{"compound": "a bilayer of MoSSe (Se-Mo-S from the bottom) on MoSSe (S-Mo-Se from the bottom) sliding from AbA BcB to AbA CaC stacking", "system": "at -2% biaxial strain, sites lettered from the bottom, anions in capitals", "method": "r2SCAN+rVV10", "remark": "not checked against measurements", "lattice constant set equal to that of the correspondingly strained monolayer [angstrom]": 3.171, "magnitude of the electrostatic potential difference between the vacua on either side of a lone MoSSe layer on this lattice [V]": 0.759, "change in the vacuum-to-vacuum electric potential difference, top minus bottom [mV]": 57.7, "half the magnitude of the change in 2D out-of-plane polarization on switching [pC/m]": 0.255, "binding energy between the layers [meV Å⁻²]": 21.64, "sliding activation barrier Ea [meV per unit cell]": 11.98}
{"compound": "ZrSSe(Se-Zr-S)/PtSe₂ on sliding AbC AcB → AbC BaC, ZrSSe on top and its atoms listed from the bottom", "system": "stacking sequence read from the bottom up, capital letters denote anions, lattice-matched by strain", "method": "r2SCAN+rVV10", "remark": "not checked against measurements", "lattice constant [angstrom]": 3.709, "biaxial strain ε applied to the PtSe₂ layer [%]": 0.59, "biaxial strain imposed on the ZrSSe (Se-Zr-S from the bottom) layer [%]": -0.65, "magnitude of the electrostatic potential difference between the vacua on either side of a lone ZrSSe layer on this lattice [V]": 0.059, "change in the vacuum-to-vacuum electric potential difference, top minus bottom [mV]": -138.6, "half the magnitude of the change in 2D out-of-plane polarization on switching [pC/m]": 0.613}
{"compound": "bilayer of GaSe-type GaInS2 (S-In-Ga-S from the bottom) on HfSe2 sliding from AbC AbbA to AbC BccB stacking", "system": "stacking sequence read from the bottom up, capital letters denote anions, lattice-matched by strain", "method": "DFT (LDA)", "remark": "not checked against measurements", "lattice constant [angstrom]": 3.667, "change in the vacuum-to-vacuum electric potential difference, top minus bottom [mV]": -54.1, "half the magnitude of the change in 2D out-of-plane polarization on switching [pC/m]": 0.240, "sliding barrier height leaving AbC AbbA stacking [meV per unit cell]": 26.56, "sliding energy barrier per unit area out of AbC AbbA stacking [meV Å⁻²]": 2.281, "sliding energy barrier per cell from AbC BccB stacking [meV per unit cell]": 5.73}
{"compound": "bilayer of α-In2Se3-type In2Te3 (fourfold side down) sliding from AbBcA BcCaB to AbBcA CaAbC stacking", "system": "registry given bottom first, anions in caps", "method": "DFT (LDA)", "remark": "not checked against measurements; a layer's own planes slip at some shifts, so it may keep its form only by symmetry", "in-plane lattice constant held at the single-layer value [angstrom]": 4.264}
{"compound": "bilayer of MoSiGeN4 (N-Ge-N-Mo-N-Si-N from the bottom) on MoSi2N4 sliding from AbBcBbA BcCaCcB to AbBcBbA CaAbAaC stacking", "system": "stacking sequence read from the bottom up, capital letters denote anions, lattice-matched by strain", "method": "DFT (LDA)", "remark": "not checked against measurements", "lattice constant [angstrom]": 2.902, "change in the vacuum-to-vacuum electric potential difference, top minus bottom [mV]": -228.1, "half the magnitude of the change in 2D out-of-plane polarization on switching [pC/m]": 1.010, "sliding barrier (out of AbBcBbA BcCaCcB stacking) [meV per unit cell]": 13.48, "sliding barrier per area (out of AbBcBbA BcCaCcB stacking) [meV/Å²]": 1.849, "sliding barrier (out of AbBcBbA CaAbAaC stacking) [meV per unit cell]": 8.10}
{"compound": "a bilayer of H-MoSTe (S-Mo-Te from the bottom) on H-MoSTe (Te-Mo-S from the bottom) sliding from AbA BaB to AbA CbC stacking", "system": "sites lettered from the bottom, anions in capitals", "method": "optB86b-vdW", "remark": "not checked against measurements", "in-plane lattice constant held at the single-layer value [angstrom]": 3.339}
{"compound": "bilayer of BiTeI (Te-Bi-I from the bottom) on BiTeI (I-Bi-Te from the bottom) sliding from AcB CaB to AcB AbC stacking", "system": "registry given bottom first, anions in caps", "method": "rev-vdW-DF2", "remark": "not checked against measurements", "in-plane lattice constant held at the single-layer value [angstrom]": 4.354, "change in the vacuum-to-vacuum electric potential difference, top minus bottom [mV]": 100.8, "half the magnitude of the change in 2D out-of-plane polarization on switching [pC/m]": 0.446, "2D elastic tensor component C11 of one layer [N/m]": 28.5, "2D elastic tensor component C12 of one layer [N/m]": 8.0}
{"compound": "a parallel bilayer of GaSe sliding from AbbA BccB to AbbA CaaC stacking", "system": "under a vertical pressure of 2 GPa, sites lettered from the bottom, anions in capitals", "method": "DFT (LDA)", "remark": "not checked against measurements", "in-plane lattice constant held at the single-layer value [angstrom]": 3.706, "change in the vacuum-to-vacuum electric potential difference, top minus bottom [mV]": 98.7, "half the magnitude of the change in 2D out-of-plane polarization on switching [pC/m]": 0.437, "sliding activation barrier Ea [meV per unit cell]": 33.87, "barrier height per unit area along the sliding path [meV Å⁻²]": 2.847, "τ_max for interlayer sliding [MPa]": 671}
{"compound": "parallel MgCl₂-on-PtSe₂ bilayer undergoing a sliding-induced stacking transition from AbC AbC to AbC BcA", "system": "stacking sequence read from the bottom up, capital letters denote anions, lattice-matched by strain", "method": "rev-vdW-DF2", "remark": "not checked against measurements", "lattice constant [angstrom]": 3.684, "change in the vacuum-to-vacuum electric potential difference, top minus bottom [mV]": -74.1, "half the magnitude of the change in 2D out-of-plane polarization on switching [pC/m]": 0.328}
{"compound": "an antiparallel bilayer of MgI2 sliding from AbC AcB to AbC BaC stacking", "system": "sites lettered from the bottom, anions in capitals", "method": "rev-vdW-DF2", "remark": "not checked against measurements", "in-plane lattice constant held at the single-layer value [angstrom]": 4.154, "change in the vacuum-to-vacuum electric potential difference, top minus bottom [mV]": -16.3, "half the magnitude of the change in 2D out-of-plane polarization on switching [pC/m]": 0.072, "2D elastic tensor component C11 of one layer [N/m]": 31.8, "2D elastic tensor component C12 of one layer [N/m]": 8.2}
{"compound": "a bilayer of GaSe-type Ga2SSe (Se-Ga-Ga-S from the bottom) on ZrS2 sliding from AbC AccA to AbC BaaB stacking", "system": "sites lettered from the bottom, anions in capitals, strained to a common lattice", "method": "DFT (LDA)", "remark": "not checked against measurements", "lattice constant [angstrom]": 3.614, "change in the vacuum-to-vacuum electric potential difference, top minus bottom [mV]": -117.8, "half the magnitude of the change in 2D out-of-plane polarization on switching [pC/m]": 0.522, "ΔEs per unit cell, starting from AbC AccA stacking [meV per unit cell]": 27.61, "area-normalized sliding barrier for sliding away from AbC AccA stacking [meV Å⁻²]": 2.441, "sliding barrier out of AbC BaaB stacking [meV per unit cell]": 2.24}
{"compound": "a 3-layer stack of α-In2Se3-type Ga2Se3 (fourfold side down) in AbBcA BaAcB AbBcA stacking", "system": "sites lettered from the bottom, anions in capitals", "method": "r2SCAN+rVV10", "in-plane lattice constant held at the single-layer value [angstrom]": 3.776}
{"compound": "PtSSe/ZrS₂ heterobilayer (PtSSe on top, ordered S-Pt-Se from the bottom) under interlayer sliding from AbC AbC to AbC BcA stacking", "system": "stacking sequence read from the bottom up, capital letters denote anions, lattice-matched by strain", "method": "r2SCAN+rVV10", "remark": "not checked against measurements", "lattice constant [angstrom]": 3.640, "biaxial strain ε applied to the ZrS₂ layer [%]": -1.01, "biaxial strain imposed on the PtSSe (S-Pt-Se from the bottom) layer [%]": 0.92, "magnitude of the electrostatic potential difference between the vacua on either side of a lone PtSSe layer on this lattice [V]": 0.736, "change in the vacuum-to-vacuum electric potential difference, top minus bottom [mV]": 85.2, "half the magnitude of the change in 2D out-of-plane polarization on switching [pC/m]": 0.377}
{"compound": "bilayer of GaSe-type Ga2SeTe (Se-Ga-Ga-Te from the bottom) on SnSe2 sliding from AbC AbbA to AbC BccB stacking", "system": "stacking sequence read from the bottom up, capital letters denote anions, lattice-matched by strain", "method": "rev-vdW-DF2", "remark": "not checked against measurements", "lattice constant [angstrom]": 3.892}
{"compound": "a 6-layer stack of WSe2 in AbA BcB CaC BcB CaC BcB stacking", "system": "sites lettered from the bottom, anions in capitals", "method": "r2SCAN+rVV10", "in-plane lattice constant held at the single-layer value [angstrom]": 3.303, "electrostatic potential of the top vacuum region relative to the bottom one [mV]": -49.0, "OOP 2D polarization (positive when pointing up) [pC/m]": -0.434}
{"compound": "bilayer of WSiGeN4 (N-Si-N-W-N-Ge-N from the bottom) on WSiGeN4 (N-Ge-N-W-N-Si-N from the bottom) sliding from AbBcBbA BaAcAaB to AbBcBbA CbBaBbC stacking", "system": "registry given bottom first, anions in caps", "method": "r2SCAN+rVV10", "remark": "not checked against measurements", "in-plane lattice constant held at the single-layer value [angstrom]": 2.945, "magnitude of the electrostatic potential difference between the vacua on either side of a lone WSiGeN₄ layer on this lattice [V]": 0.501, "interlayer binding energy (in AbBcBbA BaAcAaB stacking) [meV/Å²]": 30.69, "sliding barrier (out of AbBcBbA BaAcAaB stacking) [meV per unit cell]": 50.86, "sliding barrier per area (out of AbBcBbA BaAcAaB stacking) [meV/Å²]": 6.773, "sliding barrier (out of AbBcBbA CbBaBbC stacking) [meV per unit cell]": 0.56}
{"compound": "bilayer of GaSe-type Ga2SeTe (Se-Ga-Ga-Te from the bottom) sliding from AbbA BaaB to AbbA CbbC stacking", "system": "registry given bottom first, anions in caps", "method": "rev-vdW-DF2", "remark": "not checked against measurements", "in-plane lattice constant held at the single-layer value [angstrom]": 3.945, "change in the vacuum-to-vacuum electric potential difference, top minus bottom [mV]": -30.3, "half the magnitude of the change in 2D out-of-plane polarization on switching [pC/m]": 0.134}
{"compound": "a parallel bilayer of WSi2N4 sliding from AbBcBbA BcCaCcB to AbBcBbA CaAbAaC stacking", "system": "at -2% biaxial strain, sites lettered from the bottom, anions in capitals", "method": "DFT (LDA)", "remark": "not checked against measurements", "lattice constant set equal to that of the correspondingly strained monolayer [angstrom]": 2.827, "change in the vacuum-to-vacuum electric potential difference, top minus bottom [mV]": -214.2, "half the magnitude of the change in 2D out-of-plane polarization on switching [pC/m]": 0.948, "sliding activation barrier Ea [meV per unit cell]": 8.09, "barrier height per unit area along the sliding path [meV Å⁻²]": 1.169, "τ_max for interlayer sliding [MPa]": 361}
{"compound": "SnSSe/SnSe₂ heterobilayer (SnSSe on top, ordered S-Sn-Se from the bottom) under interlayer sliding from AbC AbC to AbC BcA stacking", "system": "stacking sequence read from the bottom up, capital letters denote anions, lattice-matched by strain", "method": "optB86b-vdW", "remark": "not checked against measurements", "lattice constant [angstrom]": 3.789, "change in the vacuum-to-vacuum electric potential difference, top minus bottom [mV]": 102.8, "half the magnitude of the change in 2D out-of-plane polarization on switching [pC/m]": 0.455}
{"compound": "bilayer of GaSe-type GaInTe2 (Te-Ga-In-Te from the bottom) sliding from AbbA BaaB to AbbA CbbC stacking", "system": "registry given bottom first, anions in caps", "method": "rev-vdW-DF2", "remark": "not checked against measurements", "in-plane lattice constant held at the single-layer value [angstrom]": 4.205, "change in the vacuum-to-vacuum electric potential difference, top minus bottom [mV]": -21.7, "half the magnitude of the change in 2D out-of-plane polarization on switching [pC/m]": 0.096}
{"compound": "a bilayer of α-In2Se3-type Al2Se3 (fourfold side down) sliding from AbBcA BcCaB to AbBcA CaAbC stacking", "system": "sites lettered from the bottom, anions in capitals", "method": "rev-vdW-DF2", "remark": "not checked against measurements", "in-plane lattice constant held at the single-layer value [angstrom]": 3.765}
{"compound": "bilayer of MoSiGeN4 (N-Si-N-Mo-N-Ge-N from the bottom) on MoSiGeN4 (N-Ge-N-Mo-N-Si-N from the bottom) sliding from AbBcBbA BcCaCcB to AbBcBbA CaAbAaC stacking", "system": "registry given bottom first, anions in caps", "method": "DFT (LDA)", "remark": "not checked against measurements", "in-plane lattice constant held at the single-layer value [angstrom]": 2.927, "change in the vacuum-to-vacuum electric potential difference, top minus bottom [mV]": -340.4, "half the magnitude of the change in 2D out-of-plane polarization on switching [pC/m]": 1.507, "sliding activation barrier Ea [meV per unit cell]": 11.63, "barrier height per unit area along the sliding path [meV Å⁻²]": 1.568, "τ_max for interlayer sliding [MPa]": 466}
{"compound": "In₂S₂Se quintuple layer of α-In₂Se₃ type (S-In-Se-In-S from the top)", "system": "polar starting point (bottom metal in tetrahedra, top metal in octahedra), relaxed", "method": "DFT (LDA)", "remark": "not checked against measurements; another form is lower than the polar one", "lattice constant [angstrom]": 3.867, "thickness between the outermost atomic planes [angstrom]": 6.50, "vertical position of the middle anion relative to the mean of the two metal heights (positive up) [angstrom]": 0.399, "OOP 2D polarization (positive when pointing up) [pC/m]": -11.99, "electrostatic potential jump across the slab, top minus bottom vacuum [V]": -1.354}
{"compound": "parallel bilayer of GeI₂ sliding from AbC AbC to AbC BcA stacking", "system": "registry given bottom first, anions in caps", "method": "r2SCAN+rVV10", "in-plane lattice constant held at the single-layer value [angstrom]": 4.221}
{"compound": "antiparallel bilayer of GaSe-type AlSe on HfSe2 sliding from AbC AccA to AbC BaaB stacking", "system": "stacking sequence read from the bottom up, capital letters denote anions, lattice-matched by strain", "method": "rev-vdW-DF2", "remark": "not checked against measurements", "lattice constant [angstrom]": 3.745, "change in the vacuum-to-vacuum electric potential difference, top minus bottom [mV]": -86.7, "half the magnitude of the change in 2D out-of-plane polarization on switching [pC/m]": 0.384}
{"compound": "bilayer of GaSe-type GaInS2 (S-Ga-In-S from the bottom) on SnS2 sliding from AbC AccA to AbC BaaB stacking", "system": "stacking sequence read from the bottom up, capital letters denote anions, lattice-matched by strain", "method": "rev-vdW-DF2", "remark": "not checked against measurements", "lattice constant [angstrom]": 3.705, "change in the vacuum-to-vacuum electric potential difference, top minus bottom [mV]": -67.5, "half the magnitude of the change in 2D out-of-plane polarization on switching [pC/m]": 0.299, "τ_max out of AbC AccA stacking [MPa]": 329}
{"compound": "bilayer of GaSe-type GaInSe2 (Se-Ga-In-Se from the bottom) sliding from AbbA BccB to AbbA CaaC stacking", "system": "registry given bottom first, anions in caps", "method": "DFT (LDA)", "remark": "not checked against measurements", "in-plane lattice constant held at the single-layer value [angstrom]": 3.823, "change in the vacuum-to-vacuum electric potential difference, top minus bottom [mV]": 47.1, "half the magnitude of the change in 2D out-of-plane polarization on switching [pC/m]": 0.209, "sliding barrier (out of AbbA BccB stacking) [meV per unit cell]": 20.12, "sliding barrier per area (out of AbbA BccB stacking) [meV/Å²]": 1.590, "sliding barrier (out of AbbA CaaC stacking) [meV per unit cell]": 14.88}
{"compound": "bilayer of WSiGeN4 (N-Ge-N-W-N-Si-N from the bottom) on MoSi2N4 sliding from AbBcBbA BaAcAaB to AbBcBbA CbBaBbC stacking", "system": "stacking sequence read from the bottom up, capital letters denote anions, lattice-matched by strain", "method": "optB86b-vdW", "remark": "not checked against measurements", "lattice constant [angstrom]": 2.929, "change in the vacuum-to-vacuum electric potential difference, top minus bottom [mV]": -86.3, "half the magnitude of the change in 2D out-of-plane polarization on switching [pC/m]": 0.382, "peak interlayer shear stress (out of AbBcBbA BaAcAaB stacking) [MPa]": 1032}